Simulation summary

tetragonal Y4TaN5 [I4], (110) slab, film thickness 21.1 Å
functional: PBEsol
electronic density of states near the Fermi level (within about 0.2 eV): 0.311 states/eV per atom